Relaxed structures from a DFT study of an O vacancy near the interface of orthorhombic HfO2(100) on amorphous Al2O3

They can include metastable forms and reference structures, such as a clean host or a free molecule. Learned potentials proposed many of the starting structures, and made any amorphous part.

A periodic cell (Al108Hf100O361, charge +1, net moment 1 μB), relaxed in HSE06:
569
Lattice="11.312 11.2991 0 -11.2096 11.2991 0 0 0 24.4026" pbc="T T T"
O -4.119 15.25 0.032
O 7.143 15.251 0.044
O -7.653 8.151 0.107
O 3.611 8.153 0.11
O -3.785 8.683 0.118
O 7.47 8.689 0.12
O -6.769 10.737 0.089
O 4.493 10.736 0.092
O -5.026 12.89 0.088
O 6.24 12.887 0.097
O 1.388 3.402 0.164
O -2.67 6.101 0.161
O 1.427 14.703 0.159
O -6.529 15.776 0.237
O 4.731 15.774 0.237
O -2.623 17.404 0.161
O -1.215 10.054 0.369
O 10.043 10.053 0.368
O -0.169 6.465 0.528
O -9.444 10.958 0.524
O 1.821 10.961 0.526
O -2.245 13.487 0.501
O 9.008 13.485 0.493
O -0.121 17.765 0.527
Hf -4.857 11.059 0.93
Hf 6.404 11.057 0.937
Hf 4.185 17.667 1.05
Hf -2.429 4.243 1.135
Hf 4.134 6.369 1.051
Hf -9.304 12.957 1.119
Hf 1.953 12.963 1.118
Hf -2.38 15.541 1.132
Hf -0.201 8.334 1.211
Hf -0.15 19.633 1.211
Hf 1.069 5.067 1.411
Hf 1.117 16.368 1.411
Hf -3.736 7.197 1.497
Hf -8.013 9.696 1.454
Hf 3.246 9.697 1.459
Hf -1.365 11.923 1.543
Hf 9.895 11.924 1.543
Hf -5.686 14.327 1.456
Hf 5.574 14.326 1.458
Hf -3.684 18.501 1.499
O -7.442 13.104 1.822
O 3.816 13.103 1.82
O -3.112 10.907 1.968
O 8.149 10.908 1.971
O -0.659 4.035 2.079
O 1.541 8.557 2.07
O -0.611 15.338 2.079
O 1.593 19.857 2.068
O -5.354 6.161 2.227
O 5.905 6.172 2.231
O -1.831 7.906 2.406
O -1.78 19.208 2.406
O 0.435 1.151 2.482
O 2.804 5.631 2.512
O -6.17 10.179 2.453
O 5.091 10.178 2.457
O 0.486 12.449 2.482
O -3.912 14.708 2.545
O 2.854 16.93 2.515
O 7.349 14.704 2.551
O -7.4 7.967 2.714
O 3.859 7.968 2.723
O -5.159 12.507 2.682
O 6.1 12.505 2.686
O 1.633 3.388 2.768
O -2.918 5.649 2.779
O -0.704 10.232 2.835
O 1.683 14.687 2.763
O -2.869 16.952 2.781
O -0.652 21.532 2.832
O 0.404 6.359 3.124
O -4.164 8.512 3.113
O 7.098 8.514 3.121
O -8.598 10.884 3.131
O 2.663 10.88 3.137
O 0.454 17.66 3.124
O -1.829 13.057 3.22
O 9.431 13.057 3.22
O -6.324 15.232 3.223
O 4.935 15.227 3.225
Hf -2.474 9.622 3.68
Hf 8.79 9.624 3.685
Hf -6.867 11.931 3.701
Hf 4.392 11.93 3.704
Hf -0.146 2.884 3.76
Hf -4.679 5.105 3.841
Hf 2.118 7.396 3.77
Hf -0.095 14.182 3.759
Hf -4.628 16.407 3.841
Hf 2.174 18.695 3.766
Hf 3.07 4.067 4.101
Hf -1.406 6.337 4.065
Hf -5.94 8.612 4.076
Hf 5.322 8.61 4.083
Hf 0.818 10.85 4.092
Hf -10.442 10.852 4.088
Hf -3.671 13.128 4.063
Hf 7.587 13.127 4.066
Hf 3.12 15.365 4.102
Hf -1.355 17.638 4.066
O -3.555 11.062 4.627
O 7.704 11.06 4.632
O -8.028 13.305 4.63
O 3.228 13.304 4.628
O 1.01 20.115 4.648
O -1.283 4.311 4.672
O -5.819 6.574 4.7
O 5.449 6.576 4.714
O 0.958 8.814 4.653
O -1.239 15.61 4.666
O 0.164 1.287 5.114
O 2.418 5.81 5.111
O -2.068 8.08 5.073
O -6.574 10.359 5.102
O 4.688 10.356 5.107
O 0.216 12.586 5.114
O 2.469 17.111 5.116
O -2.017 19.379 5.075
O -4.288 14.828 5.169
O 6.969 14.827 5.175
O -5.423 12.593 5.347
O 5.836 12.591 5.348
O 1.313 3.534 5.385
O -3.192 5.806 5.358
O -7.708 8.088 5.354
O 3.553 8.086 5.366
O -0.924 10.332 5.403
O 10.336 10.333 5.399
O 1.362 14.836 5.382
O -3.147 17.11 5.37
O -0.184 6.549 5.819
O -4.667 8.821 5.809
O 6.593 8.822 5.824
O -9.174 11.048 5.836
O 2.087 11.045 5.84
O -2.406 13.321 5.826
O 8.855 13.322 5.827
O -6.88 15.582 5.845
O 4.372 15.576 5.846
O -0.132 17.847 5.818
Hf -2.553 4.066 6.39
Hf 4.211 6.334 6.387
Hf -0.297 8.597 6.372
Hf -4.769 10.855 6.363
Hf 6.486 10.857 6.368
Hf -9.258 13.078 6.379
Hf 2 13.079 6.38
Hf -2.492 15.365 6.387
Hf 4.267 17.634 6.383
Hf -0.234 19.896 6.367
Hf 0.955 5.116 6.707
Hf -3.525 7.385 6.7
Hf -8.003 9.651 6.723
Hf 3.255 9.652 6.728
Hf -1.266 11.907 6.705
Hf 10.001 11.912 6.7
Hf -5.729 14.157 6.727
Hf 5.526 14.153 6.731
Hf 1.019 16.418 6.71
Hf -3.474 18.689 6.71
O -0.732 3.955 7.306
O -5.204 6.222 7.252
O 6.043 6.258 7.297
O 1.533 8.538 7.29
O -2.973 10.769 7.303
O 8.291 10.772 7.302
O -7.441 13.014 7.307
O 3.821 12.988 7.297
O -0.671 15.261 7.298
O 1.588 19.836 7.287
O 0.469 1.115 7.718
O 2.723 5.641 7.683
O -1.756 7.917 7.745
O 0.521 12.407 7.717
O -3.965 14.706 7.744
O 2.789 16.941 7.698
O -1.703 19.228 7.747
O -6.21 10.165 7.776
O 5.046 10.157 7.783
O 7.298 14.688 7.753
O 1.61 3.365 8.026
O -2.837 5.635 7.966
O -7.36 7.913 7.969
O 3.903 7.896 7.989
O -0.64 10.151 7.996
O -5.078 12.439 8.006
O 6.181 12.426 8.01
O 1.668 14.666 8.025
O -2.782 16.942 7.965
O -0.57 21.456 7.983
O 0.452 17.554 8.448
O 0.394 6.242 8.458
O -4.096 8.467 8.452
O 7.175 8.476 8.493
O 2.702 10.741 8.501
O -8.555 10.754 8.491
O -1.827 13.047 8.474
O 9.429 13.028 8.488
O 4.95 15.248 8.484
O -6.306 15.279 8.487
Hf -0.192 2.838 9.019
Hf -4.656 5.121 8.986
Hf 2.112 7.352 8.966
Hf -2.43 9.662 9.046
Hf 8.859 9.68 9.021
Hf -6.821 11.861 9.021
Hf 4.428 11.862 9.02
Hf -0.133 14.139 9.016
Hf -4.588 16.426 8.993
Hf 2.184 18.647 8.976
Hf 3.097 3.962 9.331
Hf -1.415 6.351 9.337
Hf -10.417 10.767 9.278
Hf 0.83 10.759 9.278
Hf 3.147 15.285 9.349
Hf -1.348 17.654 9.327
Hf -5.884 8.529 9.384
Hf 5.373 8.523 9.393
Hf -3.626 13.121 9.398
Hf 7.624 13.11 9.409
O -5.909 6.489 9.816
O 0.937 8.753 9.908
O -8.011 13.241 9.931
O 3.243 13.244 9.924
O 0.993 20.055 9.902
O -1.213 4.326 10.014
O 5.423 6.501 9.954
O -3.565 11.102 9.96
O 7.673 11.057 9.974
O -1.168 15.632 9.984
O 2.495 5.711 10.2
O 2.491 17.011 10.222
O 0.201 1.19 10.282
O 0.252 12.481 10.277
O -4.204 14.869 10.319
O 7.034 14.855 10.335
O -1.993 8.079 10.395
O -1.946 19.401 10.394
O -3.232 5.842 10.516
O -6.528 10.295 10.484
O 4.735 10.284 10.497
O -3.16 17.157 10.512
O -7.745 8.026 10.629
O 3.499 8.022 10.614
O -0.985 10.375 10.597
O 10.283 10.386 10.588
O 1.313 3.461 10.692
O -5.485 12.628 10.685
O 5.773 12.612 10.686
O 1.356 14.757 10.695
O -4.522 8.844 11
O 6.633 8.755 11.111
O -2.352 13.311 11.148
O -0.193 6.574 11.176
O -9.164 10.874 11.175
O 2.108 10.874 11.177
O 8.887 13.294 11.159
O -6.867 15.516 11.229
O 4.389 15.516 11.214
O -0.152 17.887 11.175
Hf -9.336 12.847 11.495
Hf 1.92 12.854 11.491
Hf -2.688 4.127 11.628
Hf 4.02 6.227 11.57
Hf -0.245 8.698 11.62
Hf -2.617 15.421 11.613
Hf 4.134 17.552 11.601
Hf -0.174 20.012 11.616
Hf -4.767 10.804 11.676
Hf 6.492 10.793 11.687
Hf 0.736 4.987 11.886
Hf -3.423 7.373 11.941
Hf 0.841 16.325 11.876
Hf -3.288 18.69 11.91
Hf -7.876 9.501 12.091
Hf 3.373 9.502 12.069
Hf -1.237 11.897 12.143
Hf 10.027 11.898 12.145
Hf -5.902 14.003 12.205
Hf 5.362 14.016 12.188
O -5.381 6.779 12.33
O -0.822 15.403 12.647
O -0.892 4.062 12.67
O 2.305 5.891 12.678
O -2.862 10.629 12.674
O 8.39 10.598 12.664
O -7.82 13.244 12.746
O 3.448 13.25 12.729
O 2.403 17.191 12.705
O 1.523 8.482 12.755
O 1.547 19.793 12.76
O 0.399 1.617 12.901
O 0.443 12.924 12.896
O -4.125 14.66 12.928
O 7.138 14.65 12.947
O -2.982 16.984 13.031
O -2.973 5.667 13.073
O -1.621 8.047 13.093
O -0.183 10.29 13.069
O -1.567 19.343 13.096
O -0.149 21.594 13.079
O 5.187 9.743 13.216
O -6.068 9.767 13.155
O -5.126 12.207 13.178
O 6.126 12.189 13.173
O 3.901 7.579 13.267
O -7.459 7.676 13.392
O -3.901 8.21 13.811
O 7.346 8.174 13.78
O -1.859 1.9 13.905
Al -0.334 2.925 13.949
O 1.348 3.854 13.871
Al -5.656 7.749 13.872
Al 5.595 7.865 13.891
O -8.405 10.4 13.872
O 2.858 10.389 13.863
O -1.818 13.239 13.89
Al -0.288 14.252 13.923
O 1.408 15.15 13.876
Al 2.081 7.106 14.002
Al -2.624 9.467 14.049
Al 8.639 9.457 14.048
Al 2.155 18.426 14.018
O -6.816 15.057 14.114
O 4.452 15.058 14.112
Al 2.865 2.872 14.166
Al 1.19 9.87 14.166
Al 2.925 14.17 14.156
Al 1.24 21.177 14.169
Al -3.319 14.013 14.333
Al 7.961 13.997 14.341
O 0.302 6.339 14.439
O 0.367 17.634 14.427
O 5.873 6.087 14.617
Al -3.603 5.696 14.723
Al -1.136 7.32 14.705
Al -3.573 17.041 14.69
Al -1.052 18.629 14.715
O -5.352 6.041 14.78
Al -4.843 11.627 14.806
Al 6.411 11.623 14.805
Al -7.069 9.911 14.983
Al 4.168 9.956 15.011
Al 4.446 5.163 15.132
O 1.628 8.384 15.243
O -3.515 10.509 15.233
O 7.718 10.477 15.224
Al 4.507 16.429 15.179
O 2.743 5.804 15.286
O 2.798 17.086 15.325
O 1.618 19.688 15.261
O -3.178 4.103 15.402
Al 0.959 4.931 15.377
O -1.257 9.016 15.36
O -3.165 15.441 15.376
Al 1.017 16.233 15.375
O -1.22 20.319 15.36
O -6.025 8.483 15.463
O 5.18 8.488 15.491
O -4.251 13.11 15.464
O 7.023 13.093 15.464
O -8.931 13.422 15.542
O 2.368 13.383 15.521
O -0.488 3.823 15.583
O -10.503 10.944 15.6
O 0.765 10.932 15.601
O -0.453 15.147 15.561
O -2.381 6.572 15.708
O -2.329 17.882 15.682
O -6.224 11.287 15.776
O 5.035 11.308 15.793
O -8.049 9.913 16.498
O 3.192 9.956 16.52
Al -9.594 12.207 16.501
Al 1.698 12.189 16.495
Al -0.304 9.934 16.558
Al -1.888 15.275 16.624
Al -0.251 21.234 16.555
Al -1.916 3.94 16.662
O 4.429 4.892 16.888
Al 2.204 8.619 16.918
Al -3.102 10.263 16.93
Al 8.151 10.256 16.924
O 4.467 16.158 16.932
Al 2.244 19.912 16.92
Al -5.179 8.108 16.972
Al 6.055 8.116 16.994
O 1.17 5.23 17.188
Al -3.928 13.282 17.159
Al 7.339 13.279 17.16
O 1.203 16.517 17.194
O -2.23 2.295 17.299
O -3.444 8.59 17.294
O 7.795 8.586 17.293
O -2.182 13.621 17.256
O -4.603 17.723 17.349
O -4.644 6.427 17.41
O 9.746 10.839 17.407
O -1.503 10.858 17.415
Al 2.919 5.656 17.453
Al -6.947 10.97 17.464
Al 4.318 10.994 17.486
Al 2.955 16.944 17.454
Al -2.74 6.853 17.636
Al -2.697 18.158 17.623
O 3.105 7.375 17.731
O -3.961 11.595 17.726
O 7.28 11.585 17.714
O 0.501 12.668 17.729
O 3.129 18.662 17.741
O 0.426 1.352 17.753
O 0.712 9.144 17.772
O -8.439 11.96 17.83
O 2.837 11.987 17.849
O 0.758 20.449 17.78
O -5.942 9.39 17.892
O 5.311 9.411 17.902
O -4.816 14.501 17.883
O 6.457 14.502 17.884
Al -5.306 16.139 17.875
Al 5.953 16.136 17.896
O -2.29 5.061 17.97
O -2.271 16.367 17.952
O -0.979 7.148 18.227
Al -1.162 12.49 18.199
O -0.936 18.443 18.216
Al 10.076 12.445 18.27
Al 0.212 5.852 18.558
Al 0.253 17.145 18.561
O -6.189 11.577 18.996
O 5.075 11.584 19.021
Al -9.587 12.404 19.151
Al 1.671 12.406 19.154
O 3.107 5.348 19.265
Al 0.039 8.327 19.277
O 3.136 16.642 19.276
Al 0.08 19.624 19.272
O 1.22 7 19.442
Al -4.351 11.411 19.442
Al 6.916 11.426 19.436
O 1.248 18.292 19.458
Al -6.288 9.216 19.581
Al 4.983 9.238 19.596
O -5.388 16.242 19.638
O 1.666 2.863 19.711
O -3.315 6.792 19.706
Al 3.052 7.246 19.731
O 1.703 14.159 19.718
O 5.865 16.232 19.658
O -3.273 18.093 19.692
Al 3.089 18.534 19.731
O -1.101 2.155 19.778
O -0.445 4.761 19.769
O -6.298 7.475 19.843
O 4.977 7.49 19.83
O -8.065 9.188 19.812
O 3.206 9.198 19.82
O -1.069 13.421 19.751
O -0.42 16.04 19.751
Al -2.255 5.146 19.942
O 0.517 11.15 19.949
O 8.838 11.518 19.907
Al -2.222 16.439 19.931
O -10.74 11.158 19.957
O -2.478 11.487 19.983
O -1.477 8.881 20.121
O -1.437 20.183 20.113
Al 3.04 3.89 20.215
Al 3.083 15.184 20.222
O -3.188 3.719 20.305
Al -4.99 6.45 20.324
Al 6.269 6.454 20.324
O -4.861 9.982 20.336
O 6.425 9.996 20.34
O -4.446 12.929 20.346
O -6.786 14.135 20.296
O 4.474 14.133 20.312
O -3.139 15.001 20.292
Al 0.092 3.231 20.404
Al -6.794 12.385 20.426
Al 4.451 12.387 20.443
O 6.844 12.93 20.354
Al 0.117 14.511 20.392
Al -4.977 14.68 20.438
O -8.477 11.87 20.497
O 2.772 11.873 20.509
Al 6.29 14.677 20.458
Al -1.059 10.565 20.641
Al 10.216 10.559 20.641
Al -2.659 13.28 20.616
Al 8.622 13.309 20.618
Al -9.22 10.222 20.726
Al 2.037 10.222 20.731
O 0.817 8.917 20.953
O 0.853 20.227 20.952
Al -2.398 7.683 21.127
Al -2.351 18.981 21.123
O -1.942 17.284 21.549
O -1.983 5.988 21.56
O 3.025 7.165 21.778
O 3.061 18.463 21.783
O 2.512 4.297 21.911
O -6.231 11.61 21.946
O 2.553 15.589 21.916
O -3.552 8.697 22.03
O 7.707 8.694 22.032
O 5.024 11.611 21.953
O 0.224 2.774 22.108
O -4.88 6.246 22.062
Al -4.961 10.267 22.086
Al 6.298 10.277 22.091
O 0.254 14.062 22.098
O -4.835 17.55 22.059
O -5.033 14.823 22.255
O 6.241 14.811 22.271
O 0.466 6.342 22.432
Al 0.27 8.096 22.392
O -8.501 10.079 22.402
O 2.757 10.081 22.407
O -1.006 10.55 22.391
O 10.24 10.555 22.39
O -2.521 13.369 22.387
O 8.756 13.368 22.388
O 0.51 17.633 22.431
Al 0.323 19.388 22.388
O -5.993 8.874 22.533
O 5.267 8.879 22.526
Al 2.126 5.898 22.628
Al 2.171 17.191 22.632
Al -7.691 8.533 22.785
Al 3.569 8.536 22.787
Al 1.795 2.99 22.9
O -1.436 7.977 22.892
Al 1.826 14.282 22.895
O -1.386 19.274 22.882
Al -4.706 7.764 23.097
Al 6.552 7.768 23.098
Al -7.578 11.449 23.096
Al 3.676 11.45 23.107
Al -1.242 5.999 23.284
Al -3.981 13.793 23.347
Al -1.198 17.297 23.278
Al -1.109 2.479 23.403
Al -2.451 9.563 23.387
Al 8.808 9.564 23.385
O -3.862 10.848 23.375
O 7.401 10.852 23.375
O -8.479 12.913 23.398
O 2.773 12.914 23.396
Al -1.072 13.775 23.404
Al 7.304 13.787 23.368
Al -5.188 16.275 23.386
Al 6.077 16.27 23.39
O -1.256 4.227 23.774
O 0.817 8.916 23.816
Al 0.262 10.657 23.789
O -1.213 15.526 23.768
O 0.864 20.215 23.812
Al 0.309 21.956 23.787
O -0.144 1.11 24.211
O -0.093 12.409 24.21
O -5.367 6.667 24.317
O 5.893 6.668 24.316
O 2.425 5.824 24.352
O 2.474 17.122 24.355
